Computed values

When a 2D sheet of PbSe (lead(II) selenide) (bilayer, one layer rotated by 180°, Pb at the hollow site) is calculated with r2SCAN, the calculated minimum direct energy gap is 0.751 eV.
We ran HSE06 on a 2D sheet of MoSTe (remark: doubtful) and found that its ionization potential is 6.34 eV.